SnPtS4 (space group C2/m); PBE+D3(BJ); bulk modulus K 42 GPa